First-principles data

At the LAK on r2SCAN geometries level, an In atom (bonded to 5 O; 2.73 Å from the defect) at interstitial H (charge -1; as a hydroxyl; nearest metals Ga at 2.4 Å, In at 2.5 Å, In at 2.7 Å, In at 2.9 Å and In at 3.1 Å) in InGaZnO4 (amorphous) (remark: such values missed their lab check, which had only other elements; a learned potential made the glass; metals trap two of the electrons, and in HSE06 such forms are almost never as stable as charge +1; includes a lasting rearrangement of the glass) shows a ¹¹⁵In NMR quadrupolar coupling parameter C_Q of 325 MHz.

According to HSE06 on r2SCAN geometries, an In atom (bonded to 5 O; to 6 O without the defect; 3.15 Å from the defect) at interstitial H (charge -1; as H on metal; nearest metals In at 1.8 Å, In at 2.1 Å, In at 2.9 Å, In at 2.9 Å and In at 3.2 Å) in In-Ga-Zn oxide (amorphous, 10:1:1 metal atomic ratio) (remark: such values missed their lab check, which had only other elements; a learned potential made the glass; usually not the lowest form at this charge) has a ¹¹⁵In NMR quadrupolar coupling parameter C_Q of 112 MHz.

According to LAK on r2SCAN geometries, an In atom (bonded to 6 O; 3.88 Å from the defect) at an O vacancy holding one H (charge -1; as H on metal; the missing O was bonded to 3 In; nearest metals In at 1.4 Å, In at 1.9 Å, In at 2.3 Å, In at 3.1 Å and In at 3.8 Å) in amorphous In2O3 (remark: such values missed their lab check, which had only other elements; a learned potential made the glass; metals trap two of the electrons, and in HSE06 such forms are almost never as stable as charge +1; the sign means little, as η is near 1) has a ¹¹⁵In NMR quadrupolar coupling parameter C_Q of 152 MHz.

At the r2SCAN level, an In atom (bonded to 6 O; 2.78 Å from the defect) at interstitial H (charge -1; as H on metal; nearest metals In at 1.8 Å, Ga at 1.9 Å, In at 2.8 Å, In at 3.0 Å and In at 3.2 Å) in In-Ga-Zn oxide (amorphous, 3:1:1 metal atomic ratio) (remark: such values missed their lab check, which had only other elements; a learned potential made the glass; usually not the lowest form at this charge) shows a ¹¹⁵In NMR quadrupolar coupling parameter C_Q of -255 MHz and a quadrupolar asymmetry parameter η_Q of 0.75.